| Formula | Symmetry | System | Theory | Remark | ΔHf [eV per atom] |
|---|---|---|---|---|---|
| RhSbO4 | P21/c | - | SevenNet-l3i5 (machine-learned potential) | - | -1.08 |
| Be₆NiO₈ | #225 | - | HSE06 | - | -2.01 |
| Ti₂InN | #194 | - | SevenNet-l3i5 (machine-learned potential) | - | -1.12 |
| Sc₄C₂F₃ | #164 | isolated sheet, 1 layer | r2SCAN | doubtful: it includes the strain energy of another functional's geometry | -2.34 |